With r2SCAN+rVV10, we obtain for the reaction Ru(EtCp)(dmpd) → C14H19Ru* + H* (by C-H scission; Ru(EtCp)(dmpd) = (2,4-dimethylpentadienyl)(ethylcyclopentadienyl)ruthenium) at a full inhibitor layer of trimethoxy(propyl)silane (bound by Si(nPr)(OMe)3 → SiC6H15O3* + ½ H2; 1.9 per nm²), less one molecule per cell, on Ru(0001) (clean surface) (1.57 nm² cell) (remark: not checked against measurements) an E$_{TS}$ relative to the separated reactants of -1.03 eV, an activation energy from the adsorbed state of 0.22 eV, a change in transition-state energy due to the inhibitor (inhibited − uninhibited, most favorable site on each) of 0.62 eV and a final-state energy with products adsorbed, relative to reactants at infinite separation of -1.75 eV.
Calculations on Sr-substituted ZnO in the layered hexagonal phase, kept flat, with Sr at 25% cation-site occupancy (stress-free, one quasi-random Zn36Sr12O48 cell) with r2SCAN+rVV10 yield an effective CN of Zn of 3.8, an average bond length of Zn of 2.005 Å, an effective CN of Sr of 4.9, an average bond length of Sr of 2.395 Å, an effective CN of O of 3.4 and an average bond length of O of 2.041 Å.
Calculations on an antipolar Pbca HfO$_2$ (211) slab in vacuum (5 cation layers) (indexed on a 10.0 × 5.2 × 5.0 Å cell, bare) with r2SCAN+rVV10 (remark: not checked against measurements) yield a surface excess stress parallel to the cell edge of length 7.25 Å (positive values indicate tension) of 3.97 N/m, a tension-positive surface stress at right angles to the cell's 7.25 Å side of 4.03 N/m and an unsigned shear surface stress along the cell's 7.25 Å side of 0.14 N/m.
With r2SCAN + Boltzmann transport, we obtain for Heusler LiRhGa$_2$ (remark: this method missed its lab check) an electron mean free path λ at 295 K, from the ρλ product and the phonon-limited resistivity of 4.96 nm and a current-weighted average mean free path of electrons at 295 K of 5.25 nm.
Calculations on a Zn atom (neighbours O at 1.87, 1.91, 1.94 and 2.07 Å; H at 1.76 Å; nearest metal Zn at 2.79 Å; 1.76 Å from the defect) at interstitial H (charge 0; as H on metal; nearest metals Zn at 1.6 Å, Zn at 1.8 Å, Zn at 2.4 Å, Zn at 3.2 Å and Zn at 3.3 Å) in amorphous In-Ga-Zn oxide (In:Ga:Zn = 5:1:6) with HSE06 on r2SCAN geometries (remark: a learned potential made the glass; the structure isn't a minimum in HSE06; this form is never the stable one in HSE06) yield a s-like net spin within the atom's PAW radius of -0.017 electrons, a l = 1 projected spin population in the atom's PAW augmentation sphere of -0.019 electrons and a d component of the site-projected spin magnetisation (PAW sphere) of 0.137 electrons.
With r2SCAN + transition-state theory with r2SCAN vibrations, we obtain for IrSi [Pnma] (stoichiometric crystal) (remark: this method missed its lab check on diffusion in compounds; the perfect crystal would probably distort at 0 K; a lower path may exist; the crystal distorts easily, so it may depend on the cell; may not be converged with the cell's size) a diffusion activation energy Q of Ir in the c direction at 300 °C (net atomic transport, not tracer) of 4.15 eV, a lg D of Ir parallel to c at 100 °C, mass-transport diffusivity rather than tracer diffusivity, D in cm² s⁻¹ of -58.5, a lg D of Ir parallel to c at 300 °C, mass-transport diffusivity rather than tracer diffusivity, D in cm² s⁻¹ of -38.9, a lg D of Ir parallel to c at 400 °C, mass-transport diffusivity rather than tracer diffusivity, D in cm² s⁻¹ of -33.5, a D$_0$,c(Ir), net-transport diffusivity, not tracer of 0.004 cm²/s and a ΔV* for Ir diffusion ∥ c (net transport, not tracer) of 0.62 atomic volumes.
Calculations on the Mn–La pair (neutral atoms, isolated) (lowest electronic state found, spin-unrestricted) with scalar-relativistic PBE0 (remark: unlike r2SCAN's) yield a difference between the numbers of majority- and minority-spin electrons at 0.4 Å of 2.
With DD-PBE0 on HSE06 geometries, we obtain for a gold-on-silicon substitution in beta-Si$_3$N$_4$ [#176] (charge 0, spin 1/2, about C1 symmetry, nucleus: Si with 4 N at 1.69 to 1.74 Å, 1.69 Å from the atom with the most spin, the higher in isotropic coupling's size of 2 such) (remark: the ground state is unsure; the isotropic part lacks core polarization) an isotropic HFCC of ²⁹Si of 12.8 MHz and a ²⁹Si anisotropic hyperfine parameter b (with A∥ = a + 2b) of -1.57 MHz.
Calculations on the reaction [C2H3O2]* + Ru(EtCp)2 → EtCp* + [C2H3O2]Ru(EtCp) (Ru(EtCp)2 = bis(ethylcyclopentadienyl)ruthenium) at a full inhibitor layer of acetic acid (bound by AcOH + OH* → C2H3O2* + H2O; 3.4 per nm²), less one molecule per cell, on amorphous WO3 with 4.1 OH per nm² (a model of tungsten's native oxide) (1.46 nm² cell) with HSE06-D3(BJ)//r2SCAN+rVV10 (remark: not checked against measurements; its electronic state is in doubt; may be too low, as electrons probably enter the slab's coarsely sampled conduction band; one patch of a glass that a learned potential made) yield an E(separated products) − E(separated reactants) of 3.04 eV.
Calculations on the gas-phase dissociative ionization e⁻ + InH2(NEtMe) → InH(NEtMe) + H⁺ + 2 e⁻ with CCSD(T)//ωB97X-D3(BJ) (remark: not checked against measurements) yield a thermochemical threshold E$_{th}$(0 K) of 16.65 eV.
Calculations on a Cl atom (bonded to 3 Mo of the surface) of reacted SiMe3Cl (split into C3H9Si (on O) and Cl (on Mo)) on Mo(110) slab with a p(2×1) array of O adatoms in threefold-coordinated hollows (½ monolayer) (coverage 0.89 per nm²) with RPBE ΔSCF on r2SCAN+rVV10 geometries (remark: its lab check passed, but had no case like this; other products may be lower) yield a Cl 2p3/2 core-level binding energy (CLBE, Fermi-level reference, aligned to one measured peak) of 199.00 eV.
With rev-vdW-DF2 on r2SCAN+rVV10 geometries, we obtain for one Cd atom on free-standing pristine monolayer 1H-MoTe2 (remark: the same calculation in r2SCAN+rVV10 missed its lab check) an E$_{bind}$ at the most favourable binding site, free-atom reference, positive when bound of 0.17 eV and an E$_{TS}$ (through-sheet penetration, free atom = 0) of 2.90 eV.